Simulation summary

* α-Ga4GeO8: DFT-r2SCAN K0 176 GPa
* Zr8RuRh3Cu4Sn8 (space group P-4): DFT-r2SCAN K0 125 GPa